Simulation summary

MACE-MPA-0 (machine-learned potential) gives tetragonal intermetallic MnCo2Ni in P4/mmm a mean atomic volume of 11 Å3/atom. PET-OMat-S (machine-learned potential) gives tetragonal ISe8V2 in I422 a bulk modulus of 13 GPa. GFN1-xTB (tight binding) predicts that rhombohedral As4Ga8NP3 in R3m (biaxial ε∥ = +1.5%, (0001) plane) has a strain energy per atom of 3.983 meV atom⁻¹ and an average in-plane stress (tensile positive) of 1.868 GPa. DFT-PBEsol gives Sn3Si2GeS12 in P2 (at 2.5 GPa) an electron band mass of 0.80 m₀.